crystal; symmetry; case; theory; remark; result
SiO₂ (amorphous, dried, strained and exposed Si, free OH: 1.4/nm²); -; "N atom (in C3H8N; bonded to 2 C, and to Si of the surface) of reacted Hf(NEtMe)4 (split into C6H16HfN2 (on O and Si) and 2 × C3H8N (on Si)), coverage 0.69 per nm²"; HSE06 ΔSCF on r²SCAN+rVV10 geometries; "not checked against measurements; one small patch, and a learned potential made the glass; the surface is metastable, as it has a lower form; other products may be lower"; core-level N 1s binding-energy shift (relative to N bonded to 2 C and Hf in gaseous Hf(NEtMe)4) 1.02 eV
β-Si₃N₄; P6₃/m, hexagonal; C at the Si position adjacent to a N-site vacancy, charge -1, on the N site with 3 Si at 1.73 to 1.74 Å, atom: N with 1 C at 1.55 Å and 2 Si at 1.72 to 1.73 Å, 1.6 Å from the defect; HSE06 ΔSCF on r²SCAN geometries; such values missed their lab check; "core-level N 1s binding-energy shift (relative to the same site in the perfect crystal) -0.57 eV; core-level N 1s binding-energy shift (relative to the mean over N's sites in the perfect crystal) -0.88 eV"